Computed values

PtY4SeS2 [P2/m] by r2SCAN → electrons per atom (filled shells, Y 4d) 2.1, band centre from the Fermi level (filled shells, Y 4d) -3.29 eV, electrons per atom (filled shells, Pt 5d) 9.0, band centre from the Fermi level (filled shells, Pt 5d) -3.62 eV, electrons per atom (filled shells, Se 4p) 4.6, band centre from the Fermi level (filled shells, Se 4p) -4.73 eV
MgZrB2O6 [R-3] by r2SCAN → electrons per atom (filled shells, Zr 4d) 1.7, band centre from the valence band top (filled shells, Zr 4d) -3.53 eV, electrons per atom (filled shells, B 2p) 1.0, band centre from the valence band top (filled shells, B 2p) -4.41 eV, electrons per atom (filled shells, O 2p) 5.0, band centre from the valence band top (filled shells, O 2p) -2.64 eV
IrMgP [P21/c] by r2SCAN → electrons per atom (filled shells, Ir 5d) 8.2, band centre from the Fermi level (filled shells, Ir 5d) -3.57 eV, electrons per atom (filled shells, P 3p) 3.7, band centre from the Fermi level (filled shells, P 3p) -5.78 eV
Ba2MgAg6Zn [C2/m] by r2SCAN → electrons per atom (filled shells, Ba 5p) 6.0, band centre from the Fermi level (filled shells, Ba 5p) -14.26 eV, electrons per atom (filled shells, Ag 4d) 9.9, band centre from the Fermi level (filled shells, Ag 4d) -4.93 eV, electrons per atom (filled shells, Zn 3d) 10, band centre from the Fermi level (filled shells, Zn 3d) -7.46 eV
SnPbZn2Cs4 [Amm2] by r2SCAN → electrons per atom (filled shells, Cs 5p) 6.0, band centre from the valence band top (filled shells, Cs 5p) -10.29 eV, electrons per atom (filled shells, Zn 3d) 10, band centre from the valence band top (filled shells, Zn 3d) -7.11 eV, electrons per atom (filled shells, Pb 6s) 1.8, band centre from the valence band top (filled shells, Pb 6s) -8.03 eV
Sr2NpMoO6 [P21/c] by r2SCAN+U → electrons per atom (filled shells, Np 6d) 1.7, band centre from the valence band top (filled shells, Np 6d) -4.69 eV, electrons per atom (filled shells, Np 5f) 3.7, band centre from the valence band top (filled shells, Np 5f) -2.19 eV, electrons per atom (filled shells, Mo 4d) 4.0, band centre from the valence band top (filled shells, Mo 4d) -3.17 eV
C15H10MnO7 [C2/c] by r2SCAN+rVV10 → electrons per atom (filled shells, O 2p) 4.8, band centre from the valence band top (filled shells, O 2p) -4.98 eV
Cr2Ni6Rh [Fmmm] by r2SCAN → electrons per atom (filled shells, Cr 3d) 5.1, band centre from the Fermi level (filled shells, Cr 3d) -2.37 eV, electrons per atom (filled shells, Ni 3d) 8.8, band centre from the Fermi level (filled shells, Ni 3d) -2.16 eV, electrons per atom (filled shells, Rh 4d) 8.3, band centre from the Fermi level (filled shells, Rh 4d) -3.35 eV
AlGa4Zn3 [R-3m] by r2SCAN → electrons per atom (filled shells, Zn 3d) 9.9, band centre from the Fermi level (filled shells, Zn 3d) -7.73 eV, electrons per atom (filled shells, Ga 4s) 1.5, band centre from the Fermi level (filled shells, Ga 4s) -5.83 eV, electrons per atom (filled shells, Ga 4p) 2.4, band centre from the Fermi level (filled shells, Ga 4p) -3.72 eV
BaB2S4 [Cc] by r2SCAN → electrons per atom (filled shells, Ba 5p) 6.0, band centre from the valence band top (filled shells, Ba 5p) -12.07 eV, electrons per atom (filled shells, B 2p) 2.3, electrons per atom (filled shells, S 3p) 4.6, band centre from the valence band top (filled shells, S 3p) -2.31 eV
C26H16N8O4 [P-1] by r2SCAN+rVV10 → electrons per atom (filled shells, C 2p) 2.5, band centre from the valence band top (filled shells, C 2p) -5.55 eV, electrons per atom (filled shells, H 1s) 0.6, band centre from the valence band top (filled shells, H 1s) -6.76 eV, electrons per atom (filled shells, O 2p) 4.6, band centre from the valence band top (filled shells, O 2p) -5.50 eV
La5GeBi2 [Pnma] by r2SCAN+rVV10 → electrons per atom (filled shells, Ge 4p) 2.9, band centre from the Fermi level (filled shells, Ge 4p) -1.79 eV, electrons per atom (filled shells, Bi 6s) 1.6, band centre from the Fermi level (filled shells, Bi 6s) -10.91 eV, electrons per atom (filled shells, Bi 6p) 3.6, band centre from the Fermi level (filled shells, Bi 6p) -2.50 eV
Al5Co6V [Cmmm] by r2SCAN → electrons per atom (filled shells, V 3d) 3.9, band centre from the Fermi level (filled shells, V 3d) -2.77 eV, electrons per atom (filled shells, Co 3d) 8.0, band centre from the Fermi level (filled shells, Co 3d) -2.25 eV, electrons per atom (filled shells, Al 3p) 2.4, band centre from the Fermi level (filled shells, Al 3p) -4.31 eV
FeVNb2 [P4/mmm] by r2SCAN → electrons per atom (filled shells, Nb 4d) 4.4, band centre from the Fermi level (filled shells, Nb 4d) -2.19 eV, electrons per atom (filled shells, V 3d) 4.0, band centre from the Fermi level (filled shells, V 3d) -1.36 eV, electrons per atom (filled shells, Fe 3d) 6.8, band centre from the Fermi level (filled shells, Fe 3d) -2.08 eV
RhBi2S4 [C2/m] by r2SCAN → electrons per atom (filled shells, Bi 6s) 1.9, band centre from the Fermi level (filled shells, Bi 6s) -11.34 eV, electrons per atom (filled shells, Bi 6p) 2.3, electrons per atom (filled shells, Rh 4d) 8.0, band centre from the Fermi level (filled shells, Rh 4d) -2.81 eV, electrons per atom (filled shells, S 3p) 4.6
Pa2ThLa3N6 [C2/m] by r2SCAN → electrons per atom (filled shells, La 5d) 1.8, band centre from the Fermi level (filled shells, La 5d) -2.07 eV, electrons per atom (filled shells, La 4f) 0.2, band centre from the Fermi level (filled shells, La 4f) -2.34 eV, electrons per atom (filled shells, Th 6d) 1.8, band centre from the Fermi level (filled shells, Th 6d) -3.15 eV